- surface-hydroxylated m-HfO2(-111) (2.3 OH_t and 2.3 OH_br per nm²), V atom (in Cl2OV; bonded to O and 2 Cl, and to 2 O of the surface) of the adsorbed product of the step O-H* + VOCl3 → O-VOCl2* + HCl, coverage 0.76 per nm²: PBEsol ΔSCF on r²SCAN+rVV10 geometries (remark: not checked against measurements; the product may have lower forms; less sure, as electrons probably drifted into a level that the hole pulls down; less sure for a transition metal in a compound) V 2p3/2 XPS peak shift on the binding-energy scale (zero at V bonded to O and 3 Cl in gas-phase VOCl3) -2.14 eV